{"compound": "monoclinic ordered Cd0.5Zn0.5Se", "space_group": "Cm", "system": "point defect F(Se), Wyck. 2a, frac. coords. 0.44 0 0.79", "method": "r²SCAN+rVV10 with HSE06 band edges", "ZPL (h⁺ capture at q = -1) [eV]": 1.39, "E_rel (h⁺ capture at q = -1) [eV]": 0.61, "average phonon energy for hole capture in charge state -1 [meV]": 17, "Huang–Rhys factor S (lower bound, hole capture, q = -1)": 35.8, "classical activation barrier to radiationless hole capture at a centre of charge -1 [eV]": 0.25, "PL band maximum ħω_max for radiative capture of a VBM hole in charge state -1 [eV]": 0.78}